First-principles data

| crystal | case | theory | remark | result |
|---|---|---|---|---|
| unsupported (1̄11) nanosheet comprising 5 cationic layers of m-HfO₂ (P21/c) | 44 Å² surface cell, 1 HCl added to each of the top and bottom faces | r2SCAN+rVV10 | not checked against measurements; sensitive to the arrangement of H; the k-mesh can miss a band edge | depth of the bulk conduction band minimum below the mean vacuum level of the two faces 2.83 eV |
| freestanding (100)-oriented ZrO₂ thin film 6 cation layers thick, cut from the ferroelectric orthorhombic Pca2_1 phase | bulk P along [001], H₂O surface density of 3 per 26 Å² on each of the two faces | HSE06 on r2SCAN+rVV10 geometries | not checked against measurements; some molecules are loosely bound and turn easily; sensitive to the arrangement of H; the k-mesh can miss a band edge | depth of the bulk conduction band minimum below the higher of the two surface vacuum levels 1.84 eV; E_vac − E_CBM(bulk) at the face with the lower vacuum level 1.80 eV |
| freestanding (001)-oriented Hf₀.₅Zr₀.₅O₂ thin film 6 cation layers thick, cut from the ferroelectric orthorhombic Pca2_1 phase | c is the polar axis, cation planes alternate between Hf and Zr, per 1×2 cell of 53 Å²: 1 × F⁻ addition on the positive surface, 1 × O-to-F exchange on the negative surface | r2SCAN+rVV10 | not checked against measurements; the k-mesh can miss a band edge | bulk-based EA of the positively polarized surface 3.50 eV; electron affinity from the bulk CBM at the negative polar surface 3.59 eV |